Computed values

compound	space group	method	volume [Å³/atom]
Al₇P₄As₃	R3m	GFN1-xTB (tight binding)	21